DFT results

Calculations on a S-on-O substitution in rutile tin(IV) oxide (net spin moment: 0 μB for charge +2, 1 μB for charge +1, metastable defect configuration for charge +2) with HISS (remark: one charge is never the lowest (negative U); a lower electronic state was found; from an extrapolated curve; such values missed their lab check) yield a relaxation energy (charge +1, from the geometry of charge +2) of 3.28 eV.